Calculated properties

[DFT (PBE)] CaCdS3Zn [P3m1, trigonal], +2% biaxial strain in the (0001) plane, other dimensions held: mean distance to the closest neighbouring atom = 2.512 Å, shortest bond length from Cd to its first coordination sphere = 2.576 Å, longest Cd–neighbour distance in the first coordination sphere = 2.588 Å
[DFT (PBEsol)] CCsNS [Pnma, orthorhombic]: lowest ω_opt(Γ) (< 0 if imaginary) = 28.82 cm-1, mean electronic dielectric constant ε_∞ = 2.927, long-wavelength index of refraction (isotropic average) = 1.711
[SevenNet-0 (machine-learned potential)] MgPb [P4/mmm, tetragonal], +3.6% biaxial strain in the (001) plane (remark: doubtful: it relaxed to a cell whose proportions differ from the given one's by over 8%; without LO-TO splitting): top zone-centre optical mode = 132 cm-1
[GLLB-SC] GeO4Si [Fmmm, orthorhombic] (remark: doubtful): hole effective mass m_h* harmonically averaged over directions = 2.179 m₀
[DFT (PBEsol)] ZrRuN2 [R-3m], at 10 GPa: calculated E_g^dir = 0.778 eV
[MACE-MPA-0 (machine-learned potential)] CoCr6Cu [P-6m2, hexagonal]: lowest ω_opt(Γ) (< 0 if imaginary) = -74.89 cm-1
[LAK] Ge2HfO8Ta [C222, orthorhombic]: calculated E_g = 0.00 eV
[r2SCAN meta-GGA] La3Ti2N3O4 [I-4m2]: calculated E_g = 1.34 eV